Formula & System & Theory & q$_B$(reacting Ta, TS) [e] & q$_B$(reacting Si, TS) [e] & q$_B$(reacting N, TS) [e] \\
\hline
Ta(110) clean surface & reaction SiH3(NiPr2) → SiH3* + NiPr2* (dissociative adsorption), in-plane supercell area 1.23 nm² & r2SCAN+rVV10 & 0.53 & 1.25 & -1.20 \\